Task: estimate the harmonic transition-state theory on RPBE//rev-vdW-DF2 result for the reaction cyclo[CH(SiCl)CHCHCHCH]* → cyclo[CH(Si)CHCHCHCH]* + Cl* on Si/Ti-terminated C54-TiSi2(131) (axes a < b < c) (remark: the barrier may be too low, as DFT didn't follow the whole path).
Answer: log10(k<sub>f</sub>/s⁻¹) at 200 °C 8.8, log10(k<sub>f</sub>/s⁻¹) at 300 °C 9.5, log10(k<sub>f</sub>/s⁻¹) at 400 °C 9.9 and log10(k<sub>rev</sub>/s⁻¹) at 300 °C, per site at unit coverages -3.3

Task: estimate the r2SCAN+rVV10 result for a zero-bias junction of w-Zn<sub>0.67</sub>Mg<sub>0.33</sub>O(0001) with Nb-terminated NbN(111) on both sides (8 cation planes thick, ordered alloy with zigzag chains of the rarer cation, rock-salt NbN strained to fit the film, single domain, at the interface that the polarization points toward) (remark: not checked against measurements; an interface reacted; the film reconstructed here).
Answer: N<sub>contacts</sub>/A for Mg(film)–Nb(electrode) 11.0 per nm², min. contact length (film Mg to electrode Nb) 3.21 angstrom and average Mg(film)–Nb(electrode) contact distance 3.41 angstrom

Task: estimate the transition-state theory on PBE0-D3(BJ) result for the gas-phase reaction Ga(NMe2)3 → GaH(NMe2)2 + MeN=CH2 (remark: not checked against measurements).
Answer: log10[k∞(200 °C)/s⁻¹] -7.2, log10[k∞(300 °C)/s⁻¹] -3.5 and log10[k∞(400 °C)/s⁻¹] -1.0

Task: estimate the r²SCAN result for SiC (polytype 3C, space group F-43m, dopant Ga, Si-site dopant occupancy 3.7%, concentration 1.8×10²¹ cm⁻³) (periodic array of neutral dopants, at the undoped r2SCAN lattice, no spin-orbit coupling) (remark: the same calculation in HSE06 missed its lab check).
Answer: optical hole mass with E<sub>F</sub> shifted rigidly in the undoped host bands to give the same hole count 0.715 m_0 and ħω_p (unscreened, undoped host in the RBA, equal hole density) 1.86 eV

Q: What does LAK on r2SCAN geometries give for an O atom (bonded to 1 In, 2 Ga and 1 Zn; 3.18 Å from the defect) at interstitial H (charge +1; as a hydroxyl; nearest metals Zn at 2.3 Å, In at 2.7 Å, In at 2.7 Å, In at 2.8 Å and Zn at 3.0 Å) in melt-quenched amorphous InGaZnO<sub>4</sub> (quench rate 3 K/ps) (remark: such values missed their lab check; a learned potential made the glass)?
A: The oxygen-17 quadrupolar coupling C_Q is 3.17 MHz.

Task: estimate the PBEsol result for a perovskite SrHfO<sub>3</sub> supercell of 8 formula units with 1 Hf replaced by Al and another 1 by Ta (lowest arrangement found, stress-free, space group P-1, pseudocubic axes a ≤ b ≤ c, single domain at 0 K and fixed strain) (remark: not checked against measurements).
Answer: relative permittivity ε<sub>r</sub> in the c direction from the D–E chord between ±1 MV/cm 40.7, polarization change ΔP along c under an applied field of 1 MV/cm 3.52 μC cm⁻² and energy stored per unit volume in a 1 MV/cm field parallel to c 1.76 J/cm³

Q: What does HSE06 give for monoclinic (P21/c) Hf0.5Zr0.5O2 with Sc on 6.25% of the cation sites, compensating vacancies on 1.56% of the O sites and uncompensated vacancies on 1.56% of the O sites (stress-free, one quasi-random Hf15Zr15Sc2O62 cell) (remark: not checked against measurements)?
A: The shortest pseudocubic lattice parameter is 5.142 angstrom, the intermediate pseudocubic lattice parameter is 5.174 angstrom and the maximum pseudocubic lattice parameter is 5.308 angstrom.

Task: estimate the PBEsol on r2SCAN+rVV10 geometries result for a slab model of the orthorhombic Pbcn HfO<sub>2</sub> (100) surface (free-standing, 6 cation layers) (indexed on a 4.9 × 5.7 × 5.2 Å cell, with 1 H2O taken up on each face per 30 Å² cell) (remark: not checked against measurements).
Answer: energy with respect to the bulk monoclinic (P21/c) phase and isolated H<sub>2</sub>O at 0 K 397.2 meV per cation and energy of the parent bulk crystal relative to the bulk monoclinic (P21/c) phase 133.1 meV per cation

Q: What does r2SCAN+rVV10 give for Co2 cluster adsorbed on clean MgO(100) (lowest flat-lying form)?
A: The shortest Co-Co bond length in the cluster is 2.18 angstrom, the shortest adsorbate–O(surface) distance is 1.94 angstrom, the Σq_Bader over the cluster atoms is -0.20 e, the Hirshfeld-partitioned net spin moment on the supported cluster is 4.0 μ_B and the cluster adhesion energy referenced to the unrelaxed gas-phase cluster in its supported shape (positive means bound) is 2.09 eV.

Task: estimate the scalar-relativistic PBE0 result for an isolated pair of neutral Cl and Ar atoms (lowest electronic state found, head-on collision, by centre-of-mass energy) (remark: not checked against measurements).
Answer: minimum interatomic separation R<sub>min</sub> in a collision at 1 eV 2.177 angstrom, minimum interatomic separation R<sub>min</sub> in a collision at 3 eV 1.903 angstrom, minimum interatomic separation R<sub>min</sub> in a collision at 10 eV 1.571 angstrom, minimum interatomic separation R<sub>min</sub> in a collision at 30 eV 1.251 angstrom, minimum interatomic separation R<sub>min</sub> in a collision at 100 eV 0.966 angstrom and minimum interatomic separation R<sub>min</sub> in a collision at 300 eV 0.700 angstrom

Task: estimate the DD-r2SCAN result for N at an interstitial site in HfZrO<sub>4</sub> in Pc (an ordered alloy, in its lowest form at each charge) (remark: not checked against measurements).
Answer: minimum eigenvalue of the elastic dipole tensor P(q = -1), electron chemical potential at the VBM (positive for a defect that expands the host) 3.7 eV, intermediate principal value of the force dipole tensor (elastic dipole, positive for dilation of the crystal) in the -1 charge state, E<sub>F</sub> at the valence band top 5.4 eV and highest elastic dipole principal value for the defect with charge -1, Fermi level at the top of the valence band (expansion positive) 12.3 eV

Task: estimate the RPBE-D3//r2SCAN+rVV10 result for H<sub>2</sub> on Cl-terminated Si<sub>0.5</sub>Ge<sub>0.5</sub>(100)-(2×1), with one Cl per dimer atom (coverage 0.82 per nm², intact) (remark: not checked against measurements; one random arrangement of the alloy).
Answer: adsorption energy, negative when adsorption is favourable -0.06 eV

Task: estimate the r2SCAN+rVV10 result for a loss peak (mostly the Si-H stretch of SiH2 bonded to two Si) in the infrared difference spectrum (after less before, reacting groups only, field normal to the surface, 20 cm-1 line width) of the step H* + H* → H2(g) (with one atom from each of two neighbouring top atoms that aren't dimerised (SiH-H and GeH-H); each site atom also has an outer H) on H-terminated Si(001)-(2×1) (2.4 nm² cell) (remark: the product may have lower forms).
Answer: harmonic vibrational frequency 2199 cm-1

Q: What does r2SCAN+rVV10 give for t-phase ZrO<sub>2</sub> (space group P42/nmc) with 12.5 cation% Sn (stress-free, one quasi-random Zr28Sn4O64 cell) (remark: not checked against measurements)?
A: The one third of the trace of the optical dielectric tensor is 4.99.

Task: estimate the r2SCAN+rVV10 result for Y-doped m-Hf<sub>0.5</sub>Zr<sub>0.5</sub>O<sub>2</sub> (P21/c), 6.25 cat% Y, with 1.56% compensating O vacancies (clamped to the polar phase's (111) plane at 0% biaxial strain, in its own lowest orientation, one quasi-random Hf15Zr15Y2O63 cell) (remark: the monoclinic phase is strongly distorted).
Answer: effective coordination number of oxygen 3.2 and average length of bonds to O 2.134 angstrom

Task: estimate the transition-state theory on optB88-vdW//r2SCAN+rVV10 result for the reaction HfCl4 → HfCl3* + Cl* at a full inhibitor layer of pyridine (bound by pyridine → C5H4N* + ½ H2; 4.6 per nm²), less one molecule per cell, on bare Mo(110) slab (1.54 nm² cell, gas at 10 Pa) (remark: not checked against measurements; an unconfirmed saddle; the inhibitors move aside, over an unknown barrier; with estimated vibrations).
Answer: Arrhenius activation energy of the reaction from the adsorbed state at 250 °C 0.58 eV, lg(k/s⁻¹) for the reaction starting from the adsorbed state, 250 °C 7.5, common logarithm of the rate coefficient for the reverse process (per second) at 250 °C 11.1 and log10 of the forward turnover frequency in s⁻¹ at 250 °C, neglecting the reverse reaction 4.1

Task: estimate the ωB97M-V/C-PCM//B3LYP-D4 result for the wet-etch step in which HF in water breaks the Si-O bond of the SiO<sub>2</sub> cluster model Si(OSiH<sub>3</sub>)(OH)<sub>2</sub>-OSiH<sub>3</sub> (4 further explicit waters, etchant at 1 mol/L, associative path) (remark: this method missed its lab check).
Answer: Gibbs energy change ΔG for forming the prereaction complex from the separated reactants at 25 °C 25.6 kJ/mol, relative Gibbs energy of TS1 (Si-F formation, 25 °C, separated reactants taken as zero) 69.3 kJ/mol, Gibbs energy change from the separated reactants to the first intermediate (adduct) at 25 °C 48.2 kJ/mol, Gibbs free energy change from the separated reactants to the second intermediate, an adduct, at 25 °C 50.0 kJ/mol, Gibbs free energy of the third intermediate (adduct) relative to the separated reactants at 25 °C 49.0 kJ/mol and Gibbs free energy of the product complex relative to the separated reactants at 25 °C 19.9 kJ/mol

Task: estimate the transition-state theory on r2SCAN+rVV10 result for the reaction Al-O + NH3 → Al-NH2 + H-O of one molecule with one Al-O bond in amorphous-phase Al<sub>2</sub>O<sub>3</sub> (at one 1.83 Å bond picked for a low transition state, with the attacked Al bonded to 5 O, and the leaving O to 3 Al at angles of 118° and 148° to the bond) (remark: not checked against measurements; a learned potential made the glass; other bonds change too; the search is unsure in glasses with a metal; no tunnelling or back reaction).
Answer: log₁₀ of the elementary-step rate constant in s⁻¹ once the molecule has reached the bond, at 400 °C 7.7 and log₁₀ of the elementary-step rate constant in s⁻¹ once the molecule has reached the bond, at 900 °C 10.1

Q: What does r2SCAN on r2SCAN+rVV10 geometries give for one He atom in amorphous silicon nitride with 20 at.% incorporated H (SiN:H, simulated as Si<sub>44</sub>N<sub>62</sub>H<sub>26</sub>) (at one cell's lowest site, centred 2.18 Å from the nearest atom of the undisturbed glass, closest contact He to H 2.25 Å) (remark: not checked against measurements; the glass is a bond-switching model)?
A: The energy of solution from the gas phase (negative if energetically favourable) is 0.11 eV.

Task: estimate the transition-state theory on PBEsol result for an isolated Ru adatom on Ru(0001) with 0.25 ML of Ga substituted into the surface layer (remark: not checked against measurements; functionals disagree on its spin; the added element's arrangement is assumed).
Answer: hopping rate per path in the easiest direction at 25 °C 0.087 s⁻¹, hopping rate per path in the easiest direction at 100 °C 46 s⁻¹, hopping rate per path in the easiest direction at 250 °C 59000 s⁻¹ and hopping rate per path in the easiest direction at 400 °C 3.1e+06 s⁻¹

Task: estimate the ωB97M(2) with measured sublimation enthalpies and rev-vdW-DF2's formation energy of the solid result for the reaction 2 Al(CH3CH(CH2)CH3)3(g) + Cu(acac)2(g) → CuAl2(s) + 2 Hacac(g) + 6 CH3C(CH2)CH3(g) + 2 H2(g) (Hacac: acetylacetone (enol), acac: acetylacetonate) (remark: the same calculation in ωB97M-V missed its lab check).
Answer: Δ<sub>r</sub>H(298 K) 2.67 eV

Q: What does r2SCAN+rVV10//rev-vdW-DF2 give for adsorbed Mo(NH<sub>3</sub>)(OH) on β-phase Mo<sub>2</sub>N(001) with a mixed Mo–N termination (remark: the same calculation in rev-vdW-DF2 missed its lab check)?
A: The formation energy taking Mo(s), NH<sub>3</sub>(g), H<sub>2</sub>O(g) and H<sub>2</sub>(g) as the reference states is -0.93 eV.

Task: estimate the LAK ΔSCF on r2SCAN geometries result for a Si atom (bonded to 4 O at 1.60 to 1.68 Å; 3.1 Å into the amorphous SiO2 from the electrode's outer plane) in a stack of TiN(001)/a-HfO<sub>2</sub>/a-SiO<sub>2</sub>/TiN(001) with 1.7 nm⁻² of excess O (remark: atoms' shifts narrowly missed their lab check; one small model of the interface; the shift's zero is unsure by a few tenths of an eV; the frozen core made Si's shifts 12% too large in test molecules).
Answer: Si 2p peak shift toward higher binding energy from the average position in a-SiO<sub>2</sub> at 3 to 5.5 Å from the metal surface -0.07 eV

Task: estimate the RPBE//rev-vdW-DF2 result for CH<sub>2</sub>CHO adsorbed on the Cu (111) facet (remark: the same calculation in rev-vdW-DF2 missed its lab check).
Answer: formation energy E<sub>f</sub> with respect to gaseous CH<sub>4</sub>, H<sub>2</sub>O and H<sub>2</sub> 3.65 eV

Q: What does optB88-vdW//rev-vdW-DF2 give for the reaction N(CH3)2* → CH3NCH2* + H* on Si-terminated NbSi2(10-12) (remark: the same calculation in rev-vdW-DF2 missed its lab check)?
A: The activation barrier relative to the adsorbed reactant is 1.45 eV.

Task: estimate the ωB97M-V/SMD//B3LYP-D4 result for the breaking of the Zr-O bond in a cluster model of ZrO<sub>2</sub>, Zr(OH)<sub>3</sub>-OZr(OH)<sub>3</sub>, by aqueous H<sub>2</sub>O<sub>2</sub> along a pathway that preserves the latter's O-O bond (3 further explicit waters, etchant at 1 mol/L, a path on which the metal first binds the new group) (remark: this method missed its lab check; includes the metal's uptake of water; the metal may hold too few waters; forms with a further bridge, which can be much lower, were left out).
Answer: relative electronic energy of the pre-reactive complex (separated reactants set to zero) -123.4 kJ/mol, E<sub>el</sub>(TS1, Zr-O formation) − E<sub>el</sub>(separated reactants) -112.0 kJ/mol, ΔE<sub>elec</sub> of Int1 (incoming non-aqua ligand coordinated to the metal, bond not yet cleaved) relative to infinitely separated reactants -132.1 kJ/mol, ΔE(TS2, H transfer) relative to separated reactants -123.7 kJ/mol, second-intermediate electronic energy (bond not yet cleaved, incoming non-water group coordinated to the metal, zero at infinitely separated reactants) -151.4 kJ/mol and electronic energy of the third transition state relative to the separated reactants (Zr-O forms and 3 H transfers) -100.1 kJ/mol

Task: estimate the rev-vdW-DF2//r2SCAN+rVV10 result for the reaction H* + H* → H2(g) (recombinative desorption) at the two atoms of one dimer (Si-H and Si-H) on H-covered Si0.25Ge0.75(001)-2×1, strained to the lattice of Si (−3.0%) (2.36 nm² cell) (remark: not checked against measurements; one random arrangement of the alloy).
Answer: reaction energy to the separated products 1.83 eV, pre-desorption reaction energy (to adsorbed products) 1.77 eV and desorption energy E<sub>des</sub> (gaseous product) 0.06 eV

Q: What does rev-vdW-DF2 give for the band of the antisymmetric N-C stretch of CH3 bonded to N (mixed with the rock of CH3 bonded to C; rock of CH3 bonded to N; one mode per cell) at the reacting site after the step O-H* + Mo(NtBu)2(NMe2)2 → O-Mo(NtBu)2(NMe2)* + HNMe2 on SiO<sub>2</sub>(101) (α-cristobalite, 4.9 single silanols/nm²) (1.6 nm² cell) (remark: such values missed their lab check in r2SCAN+rVV10; the product may have lower forms)?
A: The harmonic vibrational frequency is 1150 cm-1.

Q: What does HISS give for a Ge dangling bond (backed by three O) with added H near the interface of nitrided GeO2 on Ge(001) (5.1 Å into the amorphous GeO2 from interface 1) (remark: one site in one model; a lower structure may be missing; not checked against measurements)?
A: The H binding energy at fixed charge state q = 0 (free-atom reference, positive = bound) is 3.72 eV, the BE relative to gas-phase atomic H (E<sub>F</sub> = (E<sub>C</sub> + E<sub>V</sub>)/2 of Ge, positive = favorable binding) is 3.72 eV and the binding energy relative to an isolated H atom with the Fermi level at the Ge conduction band minimum (positive = bound) is 3.49 eV.

Q: What does rev-vdW-DF2 give for *CHCHCHCHCH + *O → *CHCHCHCHC + *OH on Co(0001)?
A: The d(C–H) at the transition state for the bond being cleaved is 1.42 angstrom, the transition-state H–O distance for the bond being formed is 1.27 angstrom, the abs(ν<sub>imag</sub>) at the TS, rigid slab is 1514 cm-1, the Q<sub>ads</sub>^TS (Bader, net) is -1.65 e and the zero-point energy contribution to the forward activation barrier is -0.09 eV.

Q: What does a collision-limit estimate on PBE0-D3(BJ) give for the gas-phase reaction Al(allyl)Me2 → AlMe2 + allyl (remark: not checked against measurements)?
A: The common logarithm of an upper bound on the high-pressure-limit rate constant in s⁻¹ at 200 °C is -11.5, the common logarithm of an upper bound on the high-pressure-limit rate constant in s⁻¹ at 300 °C is -6.2 and the common logarithm of an upper bound on the high-pressure-limit rate constant in s⁻¹ at 400 °C is -2.6.

Task: estimate the r²SCAN result for polar orthorhombic (Pca21) ZrO2 ((101) film at -1% biaxial strain, single domain, axis 1 the long one and 3 along the polarization as counted from fluorite) (remark: not checked against measurements).
Answer: effective piezoelectric coefficient d<sub>33</sub>,f of a clamped film along the film normal -5.50 pm/V